First-principles data

PBEsol gives CrTiTaN3 in P-3m1, no. 164 a density of 9.440 g/cm³, an average nearest-neighbour interatomic distance of 2.096 Å, a unit-cell edge length a of 3.016 Å, a c-axis lattice parameter of 14.42 Å and an average distance from the Ta site to its 6 nearest neighbors of 2.160 Å.

Experimentally, InTe (tetragonal, I4/mcm) has a density of 6.29 g/cm³. r2SCAN+D3(BJ) predicts that indium monotelluride in R3m, no. 160 has a density of 5.596 g/cm³, an average nearest-neighbour interatomic distance of 2.814 Å, a unit-cell edge length a of 4.319 Å, a c-axis lattice parameter of 26.72 Å and an average distance from the Te site to its 3 nearest neighbors of 2.848 Å.

PBE gives HgCdZnTe3 in P3m1 a density of 6.169 g/cm³, an average nearest-neighbour interatomic distance of 2.776 Å, a unit-cell edge length a of 4.582 Å, a c-axis lattice parameter of 11.27 Å and an average distance from the Hg site to its 4 nearest neighbors of 2.853 Å.

PBE gives Li3Zn in Fm-3m a density of 2.163 g/cm³, an average nearest-neighbour interatomic distance of 2.780 Å, a unit-cell edge length a of 6.420 Å and an average distance from the Zn site to its 8 nearest neighbors of 2.780 Å.